free-standing (011) slab of monoclinic (P21/c) ZrO2 with 8 cation layers, H2O uptake: 4 per 38 Å² per face / one-shot HSE06 on r2SCAN+rVV10 orbitals and geometries (remark: the same calculation in r2SCAN+rVV10 missed its lab check) / surface energy (mean of both faces, relative to the crystal and free H2O at 0 K) -0.38 J/m2 / energy change from the bare film (per H2O taken up, negative if favorable) -1.104 eV
free-standing (110) slab of monoclinic (P21/c) Hf0.5Zr0.5O2 with 8 cation layers, alternating Hf and Zr planes, +3% biaxial strain, clean surfaces / HSE06 on r2SCAN+rVV10 geometries (remark: not checked against measurements) / surface energy (mean of both faces, relative to the equally strained crystal) 1.36 J/m2 / energy relative to the bulk monoclinic (P21/c) phase without strain 488.1 meV per cation / energy of the equally strained crystal that it was cut from relative to the bulk monoclinic (P21/c) phase without strain 59.4 meV per cation / magnitude of the difference between its faces' vacuum levels 0.00 eV
isolated slab with 6 metal-atom layers built from bulk ferroelectric Pca21 HfO2 in the (100) orientation, c-axis polarization, 2 NH3 added to each side of the slab, in-plane cell area 25 Å² / HSE06 on r2SCAN+rVV10 geometries (remark: not checked against measurements; it may have no barrier to the lower form; only metastable) / surface energy (mean of both faces, relative to the crystal and free NH3 at 0 K) 0.67 J/m2 / energy relative to the bulk monoclinic (P21/c) phase and free NH3 at 0 K 248.9 meV per cation / energy change from the bare film (per NH3 taken up, negative if favorable) -0.673 eV